DFT results

| Crystal | Method | dTS(Si-C), breaking bond [Å] | ν‡ (magnitude of the imaginary frequency, fixed slab) [cm^-1] | net charge on the adsorbate at the saddle point (Bader partitioning) [e] | ΔE_ZPE‡ for the forward reaction [eV] |
|---|---|---|---|---|---|
| formation of surface-bound cyclopentadienyl and SiCl₂ from adsorbed cyclo[CH(SiCl₂)CHCHCHCH] on the Si termination of tetragonal MoSi₂(112) | rev-vdW-DF2 | 2.40 | 231 | -1.68 | -0.06 |